DFT results

crystal; system; functional; remark; result
surface reaction CH3CH2I_ads → C2H5_ads + I_ads on Mo(110) with 5.3 × 10¹⁴ cm⁻² of preadsorbed Br; lateral cell area: 1.12 nm²; harmonic transition-state theory on RPBE//rev-vdW-DF2; the layer rearranges into a higher form than its reference, and a lower one may exist; base-10 logarithm of the per-site reverse rate constant in s⁻¹ at 300 °C and unit coverages 2.1
the reaction HCOOH* → CHOH* + O* on Ru(10-15) precovered with 5.9 C2H5 per nm²; 1.35 nm² cell; harmonic transition-state theory on RPBE//rev-vdW-DF2; "the layer rearranges into a higher form than its reference, and a lower one may exist; the layer rearranges into a lower form than its reference; the layer has a lower arrangement that the search missed; the search may have missed a lower arrangement of the layer"; base-10 logarithm of the per-site reverse rate constant in s⁻¹ at 300 °C and unit coverages -1.9
dissociation of adsorbed Si2H6 into 2 SiH3* on Si-terminated tetragonal MoSi2(112) precovered with 6.5 Br atoms nm⁻²; lateral cell area: 1.24 nm²; harmonic transition-state theory on rev-vdW-DF2; "this method missed its lab check on clean surfaces' barriers; the surface itself rearranges; the layer rearranges into a higher form than its reference, and a lower one may exist; the layer has a lower arrangement that the search missed; DFT didn't follow the whole path"; base-10 logarithm of the per-site reverse rate constant in s⁻¹ at 300 °C and unit coverages -2.3
Si2H6(ads) → SiH3SiH2(ads) + H(ads) on iPr-dad-precovered (0.6 nm⁻²) Ni/Si-terminated NiSi(111); 1.54 nm² cell, iPr-dad: 1,4-diisopropyl-1,4-diazabutadiene; harmonic transition-state theory on optB88-vdW//rev-vdW-DF2; the same calculation in rev-vdW-DF2 missed its lab check on clean surfaces' barriers; "base-10 logarithm of the per-site reverse rate constant in s⁻¹ at 300 °C and unit coverages -0.4; log₁₀ of the reaction probability per gas-surface collision at 300 °C, without blocking by the layer -0.8"
the reaction Al(EtCp)Cl* → Al(EtCp)* + Cl* on Al/Ru-terminated RuAl(110); -; harmonic transition-state theory on r2SCAN+rVV10//rev-vdW-DF2; "the same calculation in rev-vdW-DF2 missed its lab check on barriers; the slab's lower magnetic state isn't used"; base-10 logarithm of the per-site reverse rate constant in s⁻¹ at 300 °C and unit coverages 9.7
on Pt(111), the step Pt(cyclo-C(CH2)CHCHCHCH)(a) → Pt(a) + cyclo-C(CH2)CHCHCHCH(a); -; harmonic transition-state theory on rev-vdW-DF2; this method missed its lab check on barriers; base-10 logarithm of the per-site reverse rate constant in s⁻¹ at 300 °C and unit coverages 8.5
surface reaction Zn(C2H5)2(ads) + WOF4(ads) → Zn(C2H5)2F(ads) + WOF3(ads) on W(110); -; harmonic transition-state theory on r2SCAN+rVV10//rev-vdW-DF2; "the same calculation in rev-vdW-DF2 missed its lab check on barriers; an adsorbate has partly split; only an estimate, as no saddle converged; further bonds break past the saddle"; base-10 logarithm of the per-site reverse rate constant in s⁻¹ at 300 °C and unit coverages -13.0
elementary step *SiBrCl → *SiCl + *Br over Sc/Si-terminated ScSi(010) (lattice parameters ordered c < a < b); -; harmonic transition-state theory on r2SCAN+rVV10//rev-vdW-DF2; "the same calculation in rev-vdW-DF2 missed its lab check on barriers; a bond is so stretched that an adsorbate may be little more than its pieces; the saddle is mainly another motion than the bond's breaking"; base-10 logarithm of the per-site reverse rate constant in s⁻¹ at 300 °C and unit coverages 0.2
the reaction CH3C* → CH2C* + H* on Al/Cu-terminated θ-CuAl2(101); -; harmonic transition-state theory on optB88-vdW//rev-vdW-DF2; "the same calculation in rev-vdW-DF2 missed its lab check on barriers; the surface itself rearranges"; base-10 logarithm of the per-site reverse rate constant in s⁻¹ at 300 °C and unit coverages 4.4
the reaction Al(CH3)2F* → Al(CH3)2* + F* on Rh(100); -; harmonic transition-state theory on rev-vdW-DF2; "this method missed its lab check on barriers; only an estimate, as no saddle converged; a reactant or product has no intact minimum"; base-10 logarithm of the per-site reverse rate constant in s⁻¹ at 300 °C and unit coverages 9.1